compound  symmetry  functional  energy of formation [eV per atom]
V3B4As  P-6m2  DFT (r2SCAN)  -0.73
ReRhPd2Pt  P-3m1  DFT (r2SCAN)  -0.08
BaPd5  P6/mmm  DFT (PBE)  -0.35
Y3Pd  Pnma  DFT (r2SCAN)  -0.48